First-principles data

Within LAK on r2SCAN geometries, an O atom (bonded to 2 In and 1 Ga; 2.79 Å from the defect) at interstitial H (charge -1; as a hydroxyl; nearest metals Zn at 2.6 Å, Zn at 2.7 Å, Zn at 2.8 Å, In at 2.9 Å and In at 3.3 Å) in amorphous InGaZnO4 (cooled at 270 K/ps) (remark: such values missed their lab check; a learned potential made the glass; metals trap two of the electrons, and in HSE06 such forms are almost never as stable as charge +1; includes a lasting rearrangement of the glass) is found to have a ¹⁷O quadrupole coupling C_Q (eQV_zz/h) of 5.31 MHz.